{"formula": "K2SnHfSe4", "sg": "#74", "xc": "DFT-LDA", "hole effective mass (harmonic mean over directions) [m_0]": 0.263}
{"formula": "Ca2SnN2", "sg": "#12", "xc": "MS0", "N(E) within ~0.2 eV of EF [states/eV per atom]": 0.114}
{"formula": "ZrMoWO8", "sg": "#8", "case": "uniaxial strain ε = -1.5% along [010]", "xc": "GW (G0W0 from HSE06)", "theoretical energy band gap [eV]": 5.0}
{"formula": "BaMnAl6", "sg": "P4/mmm", "xc": "r2SCAN meta-GGA", "magnetic moment per atom [μ_B/atom]": 0.4}
{"formula": "Rb3TaTe4", "sg": "#217", "xc": "HSE06 hybrid DFT", "theoretical smallest valence-to-conduction band gap at the same k-point [eV]": 2.089, "elastic constant C11 [GPa]": 23.96, "elastic constant C12 [GPa]": 3.61, "elastic constant C44 [GPa]": -2.80}
{"formula": "Ta12AlSi5C6", "sg": "#189", "xc": "WC", "remark": "doubtful: it includes the strain energy of another functional's geometry", "enthalpy of formation [eV per atom]": -0.6}
{"formula": "Cr2Fe3Sn3", "sg": "#47", "xc": "GGA-PBEsol", "N(E) within ~0.2 eV of EF [states/eV per atom]": 0.917, "spin polarization around the Fermi energy [%]": -29.01, "largest on-site spin moment [Bohr magnetons]": 2.223}
{"formula": "FePt2Zn", "sg": "P4/mmm", "xc": "SOGGA", "remark": "doubtful", "MCA energy (positive for easy-axis anisotropy) [meV per atom]": 0.077, "magnetocrystalline anisotropy energy density (positive for an easy axis) [MJ/m³]": 0.912}